Calculated properties

Calculations on PaTaN<sub>3</sub> (Cmcm, #63) with DFT-r2SCAN yield a computed band gap of 0.00 eV.